Task: estimate the rev-vdW-DF2 result for N2O adsorbed on Mo(110) precovered with 8.9 Cl per nm² (1.12 nm² cell) (remark: this method missed its lab check on clean surfaces; the layer rearranges into a higher form than its reference, and a lower one may exist; an adsorbed state may be short-lived).
Answer: adsorption energy ΔE_ads (exothermic negative) -1.04 eV

Q: What does DD-PBE0 on HSE06 geometries give for the point defect Ag_Al in w-AlN (charge -1, spin 1/2, about C3v symmetry)?
A: The total spin population on the Ag atoms is 0.32 electrons, the total spin population on the Al atoms is 0.01 electrons and the total spin population on the N atoms is 0.67 electrons.

Task: estimate the HISS result for Ag on Hf's site in HfZrO4 [Pc] (net spin 2 μB at charge +1 and 1 μB at charge 0, in a metastable form at charge 0) (remark: the same atoms are lower as another defect; such values missed their lab check).
Answer: E(q = +1, Req of q = 0) − E(q = +1, Req of q = +1) 1.24 eV, electron–phonon coupling strength (Huang–Rhys factor) in charge state +1, from the geometry of charge state 0 35, energy of the effective phonon mode at charge +1, 1D configuration coordinate for the +1/0 transition 30 meV, E(q = 0, Req of q = +1) − E(q = 0, Req of q = 0) 1.37 eV, electron–phonon coupling strength (Huang–Rhys factor) in charge state 0, from the geometry of charge state +1 37 and energy of the effective phonon mode at charge 0, 1D configuration coordinate for the +1/0 transition 33 meV

Task: estimate the LDA result for polar orthorhombic (Pca21) HfO2 with Sc on 6.25% of the cation sites and P on 6.25% of the cation sites (stress-free, one quasi-random Hf28Sc2P2O64 cell) (remark: not checked against measurements; uncertain, as one strain is very soft).
Answer: isotropic aggregate bulk modulus, (KV + KR)/2 194 GPa and Hill shear modulus, GH 87 GPa

Task: estimate the RPBE result for CdTe [F-43m, no. 216] (in shear on (110) along [001], other stresses relaxed) (remark: not checked against measurements).
Answer: engineering shear strain γm corresponding to the stress maximum 28 %

Q: What does r²SCAN give for an O vacancy near the (1-100)-oriented 4H-SiC/SiO2 interface (0.4 Å into the amorphous SiO2 from interface 1, at a site bonded to 2 Si) (remark: one site in one model; its rebonding leaves an atom further out short of a bond; involves a charge that breaks a bond of the interface's own; the same calculation in HSE06 missed its lab check)?
A: The defect effective U parameter centered on charge state 0 is 2.28 eV and the defect effective U parameter centered on charge state -1 is 0.76 eV.

Q: What does LDA give for wurtzite ZnO with Zr on 2.08% of the cation sites and compensating vacancies on 2.08% of the cation sites (stress-free, one quasi-random Zn46ZrO48 cell, uniform polarization reversal through the layered hexagonal structure) (remark: the same calculation in r2SCAN+rVV10 missed its lab check; real films switch at far lower fields)?
A: The forward intrinsic coercive field (maximum-slope estimate from the switching path) is 15.9 MV/cm and the intrinsic coercive field for backward switching, from the steepest slope of the energy path is 16.7 MV/cm.

Task: estimate the r²SCAN result for a Zn atom (bonded to 4 O at 1.93 to 2.02 Å) in amorphous Ga-Zn oxide (Ga:Zn = 2:1) (defect-free, quenched sample 6) (remark: such values missed their lab check; a learned potential made the glass).
Answer: ⁶⁷Zn NMR quadrupolar coupling parameter C_Q 12.1 MHz and asymmetry ηQ of the quadrupole coupling tensor 0.39

Task: estimate the HSE06 on r²SCAN geometries result for an O atom (bonded to 2 In and 2 Zn; 2.84 Å from the defect) at an O vacancy holding one H (charge -1; as H on metal; the missing O was bonded to 1 In and 2 Zn; nearest metals Zn at 1.7 Å, Zn at 1.9 Å, In at 2.1 Å, Zn at 3.3 Å and Zn at 3.5 Å) in In-Zn-O in the amorphous phase (In:Zn at. ratio 1:1) (remark: such values missed their lab check; a learned potential made the glass; it may ionize in a larger cell; metals trap two of the electrons, and in HSE06 such forms are almost never as stable as charge +1).
Answer: electric quadrupole coupling constant C_Q of the O-17 nucleus -1.29 MHz

Task: estimate the r²SCAN+rVV10 result for a top Ga atom (originally bonded to 3 N and 2 Cl) carrying 2 Me2amd (the surface has 2 Cl fewer; Me2amd = N,N'-dimethylacetamidinate) on (0001) surface of GaN with an Cl : top-Ga ratio of 3 : 4 (1.05 nm² cell) (remark: a state may be metastable; the polar slab has an unscreened field).
Answer: Ga Bader charge 1.78 e, sum of the Bader charges of the ligands -0.94 e, outward displacement of the Ga atom 3.34 Å, shortest Ga-surface bond distance, d_min 2.42 Å and remaining surface coordination of the Ga atom, ligands excluded 2

Q: What does RPBE//r²SCAN+rVV10 give for the reaction OH(surface) + 1/2 Cl2(g) → Cl(surface) + 1/2 O2(g) + 1/2 H2(g) on hydroxylated m-ZrO2(001) (7.5 bridging OH nm⁻²) after exchange of 3.7 OH nm⁻² for Cl (1.07 nm² cell) (remark: not checked against measurements)?
A: The integral reaction energy at this coverage, averaged from zero coverage is 1.40 eV.

Task: estimate the r²SCAN+rVV10 result for the band of the antisymmetric Mo-F stretch of F bonded to Mo (3 modes per cell) at the reacting site before the step O-MoF5* + H2O → O-MoF4(OH)* + HF (earlier: MoF6 binds at O-H and loses F as HF) on hydroxyl-terminated α-Al2O3(0001) (15.3 μ-OH/nm²) (1.4 nm² cell) (remark: not checked against measurements; less sure, as it couples to atoms that were held).
Answer: IIR per cell (E ⊥ surface) 3.5 km/mol

Q: What does r²SCAN on r²SCAN+rVV10 geometries give for a C atom (bonded to 2 H, C and S) of intact adsorbed EtSH on clean (10-10) surface of wurtzite ZnO (coverage 0.75 per nm²) (remark: at best metastable, as a reacted form is lower)?
A: The net Bader charge of the carbon atom in the ground state is -0.07 e, the final-state partial charge on C from Bader analysis, including the charge of the core hole is -1.08 e and the adsorbate Bader electron gain in the core-hole state (overstates charge transfer) is 0.18.

Task: estimate the r²SCAN with a full core hole result for an O atom (neighbours Ga at 1.95 Å (which has 5 O), Ga at 1.99 Å (5 O), Ga at 2.01 Å (5 O), Ga at 2.08 Å (6 O)) in amorphous oxide with a metal composition of In:Ga:Zn = 1:4:1 (defect-free, quenched sample 2, 1 eV broadening, energy scale calibrated to ZnO's measured peak) (remark: such values missed their lab check; a learned potential made the glass).
Answer: X-ray absorption onset E_onset at the O K edge (0.25 Mb criterion) 533.06 eV, spectral centroid Ec of the oxygen K-edge absorption in the range 528 to 548 eV 539.07 eV, X-ray absorption peak energy Ep (O K edge, 1st of 2 peaks) 534.8 eV and O K-edge absorption peak energy (2nd of 2 peaks) 540.9 eV

Q: What does r²SCAN give for an O atom (bonded to 1 In and 2 Ga; 3.37 Å from the defect) at an O vacancy holding two H (charge 0; as two H on metals; the missing O was bonded to 1 In and 2 Ga; nearest metals Ga at 2.0 Å, Ga at 2.2 Å, In at 2.7 Å, In at 3.4 Å and In at 3.6 Å) in amorphous oxide with a metal composition of In:Ga:Zn = 3:1:1 (remark: not checked against measurements; a learned potential made the glass; with the core hole its sign may differ)?
A: The ΔEB(O 1s, initial state) with respect to the pristine-film O average is -0.20 eV and the defect-induced initial-state shift in the O 1s binding energy of the same atom is 0.35 eV.

Task: estimate the HSE06 ΔSCF result for an O atom (bonded to 4 Al at 1.84 to 2.20 Å; 4.3 Å from the defect's centre; 3.1 Å into the amorphous Al2O3 from the interface at the Si face (0001) of 4H-SiC) at an O vacancy (charge +2; 5.3 Å into the amorphous Al2O3 from the interface at the C face (000-1) of 4H-SiC) in a stack of Al2O3/4H-SiC(0001) (remark: atoms' shifts narrowly missed their lab check; one small model of the interface; includes a wider rearrangement of the stack; not converged with the cell's size).
Answer: change in the same atom's O 1s binding energy on introducing the defect 1.60 eV

Task: estimate the rev-vdW-DF2//r²SCAN+rVV10 result for the ligand transfer F* + AlCl(CH3)2 → Cl* + AlF(CH3)2, which hands Cl to the added Al atom (originally bonded to 5 F; already with 2 Cl in place of as many F) on α-AlF3(01-12) + 1 AlF3 (1.92 nm² cell) (remark: not checked against measurements).
Answer: energy of adsorption before the reaction step (negative if bound) -2.00 eV and ΔE_rxn (separated reactants → separated products) 0.18 eV

Task: estimate the r²SCAN result for O interstitial in amorphous InGaZnO4 (at a site where it rests at charge 0 as a peroxide ion, with O bonded to Ga at 1.86 Å, and O bonded to Zn at 2.01 Å, In at 2.15 Å) (remark: a learned potential made the glass; not checked against measurements, and a related check on crystals missed; a single hole may be bound too weakly; one site in one model; includes a lasting rearrangement of the glass; a lower form of another sort isn't counted).
Answer: effective U parameter (correlation energy) -0.80 eV

Q: What does GGA-PBEsol give for fcc Cu Σ5(210)[001] STGB (Sc on a host site at the boundary) (one Sc atom per 0.14 nm² of boundary, pulled along its normal at 0 K with the lateral lattice held, 30-site bicrystal 3.6 Å across at its narrowest with boundaries 12 Å apart) (remark: not checked against measurements)?
A: The segregation-induced change in ideal GB tensile strength relative to the clean GB is -39.2 %.

Task: estimate the HSE06 on r²SCAN geometries result for a Zn atom (bonded to 4 O; 2.77 Å from the defect) at interstitial H (charge -1; as a hydroxyl; nearest metals Zn at 2.7 Å, In at 2.7 Å, Zn at 2.8 Å, Zn at 3.1 Å and Zn at 3.1 Å) in In-Zn-O in the amorphous phase (In:Zn at. ratio 1:2) (remark: such values missed their lab check; a learned potential made the glass; it may ionize in a larger cell; metals trap two of the electrons, and in HSE06 such forms are almost never as stable as charge +1; includes a lasting rearrangement of the glass).
Answer: ⁶⁷Zn NMR quadrupolar coupling parameter C_Q -22.7 MHz

Q: What does r²SCAN give for a free-standing 0.97 nm diameter [100] nanowire of Mo3Al [Pm-3n] (24 atoms per repeat, as Al6Mo18) (remark: magnetic here, unlike the bulk, perhaps spuriously)?
A: The average relaxation-induced bond strain with respect to the ideal as-cut geometry is -1.9 % and the max. NW cross-sectional width (nucleus to nucleus) is 8.7 Å.

Q: What does r²SCAN-D4//ωB97X-D3(BJ) give for the gas-phase abstraction Mo(PhEt)2 + CH3 → Mo(cyclo[C(CHCH3)CHCHCHCHCH])(PhEt) + CH4 (PhEt: ethylbenzene) (remark: the same calculation in ωB97M-V missed its lab check on transition metals' reaction enthalpies)?
A: The enthalpy of reaction at 298 K is -76.6 kJ/mol.

Q: What does DD-r²SCAN give for N on O's site next to interstitial H in β-Ga2O3 [C2/m] (on the O site with 3 Ga neighbours at a mean 1.87 Å, net spin 1 μB at charge +1 and 0 μB at charge 0, in a metastable form at charge +1) (remark: one charge is never the lowest (negative U); from an extrapolated curve; such barriers missed their lab check, and real ones can be far lower)?
A: The activation barrier for capture of an electron at charge +1, Marcus model is 1.22 eV.

Task: estimate the RPBE//rev-vdW-DF2 result for the reaction cyclo[CCCHCHCHCH]* → cyclo[CCCCHCHCH]* + H* on Si-terminated tetragonal WSi2(112) precovered with 14.5 Si per nm² (1.24 nm² cell) (remark: not checked against measurements; the surface itself rearranges; an adsorbed state may be short-lived; the layer rearranges into a lower form than its reference; the search may have missed a lower arrangement of the layer).
Answer: reaction energy relative to isolated adsorbed species, without coadsorbate interactions 0.48 eV